crystal, space group, theory, average volume per atom [Å³ per atom]
Cs2SnPbCl6, P4/mmm, PET-MAD-S 1.6+D3(BJ) (machine-learned potential), 35